DFT results

We ran PET-OMat-S (machine-learned potential) on Rb incorporated on the Cs sublattice in CsCaInBr6 [No. 149] (1 in 6) and found that its energy of substitution is 0.19 eV.
When rhombohedral perovskite BiAlO3 is calculated with evGW0@r²SCAN, the theoretical largest gap near E_F is 4.067 eV and the theoretical energy gap between occupied and unoccupied states is 4.067 eV.
When La3Fe2B2N3 [I4/mmm] is calculated with PBEsol+SOC, the density of states within about 0.2 eV of the Fermi energy is 0.359 states/eV per atom, the highest spin moment of any atom is 1.671 μ_B and the highest atom-resolved orbital moment m_L in absolute value is 0.059 μ_B.
When ScTiGe4 (010) [No. 38] (5.6 Å film) is calculated with HSE06, the theoretical band gap is 0.00 eV.
We ran PBEsol+SOC on Co3CuAl4 (110) [No. 10] (4.6 Å film) and found that its E_vac − E_F is 4.56 eV.
When ThCr2Si2-type SrCo2Si2 [I4/mmm] is calculated with OFR2, the density of states within about 0.2 eV of the Fermi energy is 0.398 states/eV per atom.
When P incorporated on the As sublattice (3-fold site) in As4Se3 [No. 166] (1 in 28) is calculated with rVV10, the cell parameter a is 3.858 Å, the length of lattice vector c is 38.99 Å, the avg. dopant–NN distance (3 neighbors) is 2.475 Å and the atomic volume change ΔΩ/Ω_0 is -0.399 %.
We ran GGA-PBEsol on Fe2CoNi (11-20) [No. 160] (3.7 Å film) and found that its net magnetic moment μ is 2.01 μ_B/atom.
We ran r²SCAN+D3(BJ) on a freestanding sheet of BiSb5SeTe8 [No. 8] (2 layers) (remark: doubtful) and found that its electron affinity (EA) is 4.25 eV.
We ran N12 on HfTi2Mo9 [Immm] and found that its enthalpy of formation is -0.11 eV per atom.
We ran r²SCAN on Y2Ni2Sn (100) [No. 127] (10.9 Å film) and found that its average nearest-neighbor distance is 2.652 Å, its slab thickness between the outermost nuclei is 9.635 Å and its shortest interatomic contact is 2.439 Å.
We ran r²SCAN on Mg3Ga (11-20) [No. 187] (9.5 Å film) and found that its specific surface energy is 0.76 J m-2.
When Pb3ZrTiSnO9 [No. 8] is calculated with LAK, the volume per atom is 14.1 A^3/atom.
We ran r²SCAN on Zn substituting for Al in Cu2TlAlSe4 [I-4] (1 in 4) and found that its energy of substitution is 0.90 eV.
We ran GGA-PBEsol on a neutral Sn vacancy (site 2 of 2) in MgZnSn3O8 [No. 8] (26-atom cell, from the pure elements) and found that its defect formation energy is 10.84 eV.
When neutral interstitial O in ordered ScTe0.25Se0.75 [No. 47] (32-atom cell) is calculated with HSEsol (remark: doubtful: the average over energy may be far from the value at the Fermi level itself, and can even change the other way), the density of states within about 0.4 eV of the Fermi energy is 0.471 states/eV per atom.
When Ca2AgIn8 [No. 123] is calculated with rev-vdW-DF2, the density of states within about 0.4 eV of the Fermi energy is 0.444 states/eV per atom.
We ran optB88-vdW on a neutral Al-on-Si antisite defect in AgAlSiTe4 [No. 82] (35-atom cell, from the pure elements) (remark: doubtful: it includes the strain energy of another functional's geometry) and found that its defect formation energy is -0.68 eV.
When a neutral La vacancy (14-fold site) in La5Zn2Sn [No. 140] (32-atom cell, from the pure elements) is calculated with PET-OMat-S (machine-learned potential), the defect formation energy is 1.26 eV.
We ran RPA@r²SCAN on TaVSi2AsP [No. 99] and found that its enthalpy of mixing ΔH_mix from the P4mm end members TaVSi2As2 and TaVSi2P2 is 29.49 meV per atom.
When Cu incorporated on the Ge sublattice in WGe2 [No. 139] (1 in 18) is calculated with LDA (remark: doubtful: it includes the strain energy of another functional's geometry), the energy of substitution is 0.67 eV.
When Ba2SrAg [No. 160] is calculated with vdW-DF-cx, the density of states within about 0.4 eV of the Fermi energy is 0.897 states/eV per atom.
We ran r²SCAN+SOC on the (110) surface of Zr3In2Al [P4/mmm] (4.4 Å film) and found that its density of states within about 0.2 eV of the Fermi energy is 1.879 states/eV per atom.
We ran HISS on Ti incorporated on the vanadium sublattice in VAl4O7 [No. 63] (1 in 4) and found that its theoretical largest gap near E_F is 2.376 eV, its theoretical energy gap between occupied and unoccupied states is 2.376 eV, its total magnetization of the cell is 11 μ_B and its highest spin moment of any atom is 2.460 μ_B.
We ran N12 on the (010) surface of Ba2GeO2S2 [P21/m] (12.2 Å film) and found that its theoretical min. direct gap is 3.327 eV.
In the lab, bulk AlP (F-43m) shows a band gap of 2.49 eV (300 K, indirect). We ran HSE12 on the (10-10) surface of NiAs-type AlP [P63/mmc] (15.5 Å film) and found that its theoretical band gap is 0.00 eV.
As measured, bulk SnO2 (rutile, P42/mnm) has a band gap of 3.5 eV. We ran HISS on SnO2 (001) [No. 62] (11.3 Å film) and found that its theoretical min. direct gap is 4.208 eV.
We ran r²SCAN on AgCuZn2 (100) [No. 119] (3.7 Å film) (remark: doubtful) and found that its density of states within about 0.2 eV of the Fermi energy is 0.439 states/eV per atom.
When Cd2Zn4S3Te3 [No. 156] is calculated with HSE06, the theoretical largest gap near E_F is 0.805 eV and the theoretical energy gap between occupied and unoccupied states is 0.805 eV.
We ran r²SCAN on Co incorporated on the Ni sublattice in Sc2Ni2O7 [No. 227] (1 in 8) and found that its total magnetization of the cell is 1 μ_B and its highest spin moment of any atom is 0.896 μ_B.
When a freestanding sheet of W2ReS6 [No. 8] (2 layers) is calculated with r²SCAN+D3(BJ), the energy of cleavage is 0.49 J m-2.
We ran HISS on RbKSn2Bi2 [P3m1] and found that its theoretical largest gap near E_F is 0.266 eV and its theoretical energy gap between occupied and unoccupied states is 0.266 eV.